{"compound": "InS", "system": "Sb substituting for S in a sheet, 12.5% Sb", "method": "hybrid DFT (HSE06)", "remark": "doubtful: the step to a band edge, which was taken from another method's bands, may not hold here", "CBM depth below vacuum [eV]": 6.24}
{"compound": "In3PAsSb", "space_group": "Imm2", "system": "(100) surface plane, 8.9 Å film", "method": "SevenNet-0 (machine-learned potential)", "E_surf [J/m2]": 0.36}
{"compound": "Si2GeN4", "space_group": "P1", "system": "neutral nitrogen vacancy (site 8 of 16), 28-atom cell", "method": "PBE+D3(BJ)", "net spin magnetization integrated over the cell [μB]": 1, "highest spin moment of any atom [μB]": 0.068}
{"compound": "Ga3Al2As2Sb3", "space_group": "Cm", "system": "(010) surface, 6.3 Å film", "method": "DFT-PBEsol", "CBM depth below vacuum [eV]": 4.89}
{"compound": "Al", "system": "thin (110)-oriented layer, about 7 Å thick, with Fe for the outermost Al", "method": "DFT-PBEsol", "WF [eV]": 4.86}
{"compound": "ordered In0.2Ga0.6Al0.2P0.4As0.6", "space_group": "Cm", "method": "PET-OMAD-S (machine-learned potential)", "polycrystalline longitudinal sound velocity [km s⁻¹]": 4.955, "transverse elastic wave velocity in the polycrystal [km s⁻¹]": 2.764, "Debye temperature from elastic constants [K]": 323.7}
{"compound": "B20-type MnGe", "system": "(001) surface plane, 6.9 Å film", "method": "DFT (LDA)", "density of states N(E) averaged over approximately EF ± 0.2 eV [states/eV per atom]": 0.703, "spin polarization ratio near the Fermi energy [%]": -22.07, "highest spin moment of any atom [μB]": 2.474}
{"compound": "ordered In0.5Ga0.5Se0.75Te0.25", "system": "arsenic incorporated on the selenium sublattice (site 3 of 3) in a sheet, 16.7% As", "method": "DFT-PBE", "remark": "doubtful: the moment doesn't fit the electron count, so bands are partly filled on this k-mesh", "net spin magnetization integrated over the cell [μB]": 0.838, "highest spin moment of any atom [μB]": 0.331}
{"compound": "ordered In0.75Ga0.25N", "space_group": "Cm", "system": "(010) surface plane, 8.6 Å film", "method": "DFT-PBEsol", "mean distance to the closest neighbouring atom [Å]": 2.015, "extent of the slab's atomic coordinates along the surface normal [Å]": 7.281, "minimum distance between any two atoms [Å]": 1.853}
{"compound": "In2Ga2SSe3", "space_group": "P3m1", "system": "Zn substituting for In (next to 1 Ga and 3 Se), 1 in 8", "method": "PET-OMat-S+D3(BJ) (machine-learned potential)", "substitution energy E_sub [eV]": 0.47}
{"compound": "WMoS2Se2", "space_group": "P3m1", "system": "neutral S vacancy (site 4 of 4), 36-atom cell, from the pure elements", "method": "r2SCAN+D3(BJ)", "ΔEf [eV]": 3.69}
{"compound": "low cristobalite (SiO2)", "system": "(001) surface plane, 5.3 Å film", "method": "DFT-PBEsol", "CBM depth below vacuum [eV]": 4.32, "lab value": "SiO2 (amorphous): electron affinity = 0.9 eV (300 K, approximate)"}
{"compound": "Lu2Co5RuB4", "space_group": "Cmmm", "method": "MACE-MPA-0 (machine-learned potential)", "polycrystalline shear modulus in the Voigt-Reuss-Hill approximation [GPa]": 105.3, "E_VRH [GPa]": 267.1, "max. Γ phonon freq. (computed cell) [cm⁻¹]": 688.4, "energy relative to the composition-weighted average of LuCo3B2 and LuRu3B2 in their P6/mmm forms [meV/atom]": 10.24, "polycrystalline Poisson's ratio ν (Hill average)": 0.268, "polycrystalline longitudinal sound velocity [km s⁻¹]": 5.807}
{"compound": "NbSe2", "system": "arsenic incorporated on the selenium sublattice in a sheet, under -0.75% of biaxial strain in its plane, 12.5% As", "method": "DFT-PBE", "WF [eV]": 5.37}
{"compound": "ordered Ga0.5Al0.5Sb0.75As0.25", "space_group": "Cm", "method": "DFT-PBE", "remark": "doubtful: the gap is so narrow that the bands may be inverted", "effective mass of electrons [mₑ]": 0.04}
{"compound": "NbSSe", "space_group": "P3m1", "method": "DFT (LDA)", "calculated bandgap [eV]": 0.00}
{"compound": "SrHfSb2Te2", "space_group": "Pmm2", "system": "neutral hafnium self-interstitial, under -0.75% of biaxial strain in the (100) plane (on the ordered crystal's own axes), 24-atom cell", "method": "DFT-PBEsol", "calculated E_gap (HOMO-LUMO) [eV]": 0.000}
{"compound": "CeTe3", "space_group": "Cmcm", "system": "sheet, 1 layer", "method": "DFT (LDA)", "remark": "doubtful: it includes the strain energy of another functional's geometry", "E_f [eV atom⁻¹]": -0.92}
{"compound": "Pb3Si2C3", "system": "neutral carbon vacancy (site 1 of 3) in a sheet, 32-atom cell", "method": "DFT-PBEsol", "remark": "doubtful", "density of states N(E) averaged over approximately EF ± 0.4 eV [states/eV per atom]": 0.267}
{"compound": "TiVO4", "space_group": "Cmmm", "method": "DFT-PBE", "cell length a [Å]": 6.518, "lattice constant b [Å]": 6.578, "lattice constant c [Å]": 2.906}
{"compound": "Al3Ga3As4Sb2", "space_group": "Cm", "system": "(010) surface plane, 12.5 Å film", "method": "DFT-PBE", "CBM depth below vacuum [eV]": 4.05}
{"compound": "Cr3TaCN3", "space_group": "P3m1", "method": "DFT-PBEsol", "density of states N(E) averaged over approximately EF ± 0.2 eV [states/eV per atom]": 0.413}
{"compound": "ordered InSb0.75As0.25", "space_group": "P-43m", "system": "neutral antimony on the arsenic site, 32-atom cell, from the pure elements", "method": "DFT-PBEsol", "ΔEf [eV]": 0.13}
{"compound": "Sn3Bi2", "space_group": "P-3m1", "system": "(0001) surface plane, 21.0 Å film", "method": "DFT-PBE", "remark": "doubtful: the k-mesh, or the interpolation on it, may be too coarse", "density of states N(E) averaged over approximately EF ± 0.2 eV [states/eV per atom]": 0.491}